Task: estimate the r2SCAN+rVV10 result for a free-standing (110) film of 8 cation layers cut from monoclinic (P21/c) Hf0.5Zr0.5O2 (Hf and Zr in alternate planes, with 3 HF taken up on each face per 38 Å² cell) (remark: not checked against measurements; sensitive to the arrangement of H).
Answer: average bond length in cation layer 1 from the surface with the higher vacuum level 2.106 angstrom, average bond length in cation layer 2 from the surface with the higher vacuum level 2.126 angstrom, average bond length in cation layer 3 from the surface with the higher vacuum level 2.136 angstrom, average bond length in cation layer 4 from the surface with the higher vacuum level 2.135 angstrom, average bond length in cation layer 5 from the surface with the higher vacuum level 2.136 angstrom and average bond length in cation layer 6 from the surface with the higher vacuum level 2.136 angstrom

Task: estimate the DD-RSH-CAM result for Se on F's site in α-AlF3 in R-3c (remark: the carriers may be the host's own; a charge may not be stable; this method missed its lab check).
Answer: maximum stable charge state 5 e

Q: What does RPBE//rev-vdW-DF2 give for the dissociation of adsorbed N2H4 into 2 adsorbed NH2 on Ir(211) with 9.1 preadsorbed NH per nm² (lateral cell area: 1.09 nm²) (remark: the layer rearranges into a higher form than its reference, and a lower one may exist; the barrier may be too high, as the path starts above the reactants' lowest state; the saddle has no imaginary mode on a rigid slab; the barrier may be too low, as DFT didn't follow the whole path)?
A: The reverse reaction barrier with respect to separately adsorbed products is 1.96 eV.

Q: What does rev-vdW-DF2 give for inward diffusion of P at the Ru(10-11) surface (1.5 P atoms/nm², from its most stable site on the surface to that 2.15 to 4.3 Å deep) (remark: not checked against measurements; the saddle leads to a state with a displaced host atom)?
A: The effective barrier for the overall process, ZPE not included is 5.90 eV, the zero-point vibrational energy (ZPVE) correction to the barrier height is 0.01 eV and the pre-exp. factor (300 °C) is 2.8e+12 s⁻¹.

Q: What does HISS give for oxygen vacancy near the Al2O3/Si(001) interface (depth 0.5 Å in the amorphous Al2O3 from interface 2, the bottom (001) face of Si against Al2O3, site with 1 Al + 1 Si neighbours) (remark: one site in one model; a metastable level in HSE06; includes a wider rearrangement of the stack; not converged with the cell's size; a lower structure may be missing; the same calculation in HSE06 missed its lab check)?
A: The trap energy ET − EV for the +2/+1 transition, referenced to the Si valence band is 0.66 eV.

Task: estimate the HSE06 ΔSCF on r2SCAN+rVV10 geometries result for a surface Al atom (bonded to F and 3 N; 1.7 Å below the adsorbate-free surface's top heavy atom; one of 3 alike) beside intact adsorbed AlMe3 on (0001) surface of AlN with three fluorine atoms for every four outermost aluminum atoms (areal coverage of 1.00 per square nanometer) (remark: its lab check passed, but had no case like this; the slab has an unscreened polarization field; the slab's own field lowers the top's lines by roughly 0.55 eV against the substrate's; a bond of the surface opens).
Answer: Al 2p3/2 binding energy shift relative to the substrate peak -0.31 eV

Q: What does r2SCAN on HSE06 geometries give for the lutetium–vacancy complex (Lu_Hf–V_O) in monoclinic hafnium oxide in P21/c (charge 0, spin 1/2, on the O site with 3 Hf at a mean 2.08 Å, about C1 symmetry, nucleus: O with 2 Hf at 2.02 to 2.04 Å and 1 Lu at 2.21 Å, 3.67 Å from the atom with the most spin) (remark: in a test radical the isotropic part was over 25% off the all-electron value)?
A: The a_iso(¹⁷O) is -9.81 MHz and the axial component of the ¹⁷O hyperfine tensor, (A∥ − A_iso)/2 is -2.52 MHz.

Task: estimate the r²SCAN result for the C-H pair (interstitial C and interstitial H) in RuAl in Pm-3m (CsCl type structure, 108-site supercell, 3.10 Å apart, sharing 1 host neighbour, C beside 2 Al and 4 Ru, H beside 2 Ru and 2 Al).
Answer: relaxation volume difference ΔΩ_rel (pair minus sum of isolated defects) 0.1 Å3, maximum host-atom displacement 0.44 angstrom, C Bader charge -1.52 e, d_min(C-Al) 1.93 angstrom, H Bader charge -0.51 e and d_min(H-Ru) 1.67 angstrom

Task: estimate the rev-vdW-DF2 result for the reaction HCO* → CH* + O* on Si/Ti-terminated C54-TiSi2(131) (axes a < b < c) (remark: not checked against measurements).
Answer: ΔE of reaction with adsorbates at infinite separation -1.51 eV

Task: estimate the r²SCAN result for an O atom (bonded to 1 Ga and 3 Zn; 2.93 Å from the defect) at an O vacancy holding one H (charge +1; as H on metal; the missing O was bonded to 1 Ga and 3 Zn; nearest metals Zn at 1.8 Å, Zn at 1.9 Å, Zn at 2.8 Å, Ga at 3.0 Å and Zn at 3.2 Å) in a-Ga-Zn-O (cation ratio Ga:Zn = 1:2) (remark: such values missed their lab check; a learned potential made the glass; includes a lasting rearrangement of the glass).
Answer: oxygen-17 quadrupolar coupling C_Q 4.44 MHz and electric-field-gradient (EFG) asymmetry η 0.31

Task: estimate the PBEsol on r2SCAN geometries result for Ga migration by the vacancy mechanism in RuSi in Pm-3m (on Si's site, paired with a vacancy of Si) (remark: the same calculation in r2SCAN missed its lab check; may not be converged with the cell's size).
Answer: Ea for diffusion at constant cv 1.99 eV

Q: What does r²SCAN give for Pca2₁ ZrO2 with 12.5% Ti on the cation sites ((001) epitaxial film, biaxial strain of -2%, alloy modelled by one Zr28Ti4O64 SQS, spatially uniform switching via a tetragonal structure) (remark: the same calculation in r2SCAN+rVV10 missed its lab check; real films switch at far lower fields)?
A: The Ec (intrinsic, max. path slope, forward) is 10.6 MV/cm and the backward intrinsic coercive field (maximum-slope estimate from the switching path) is 13.7 MV/cm.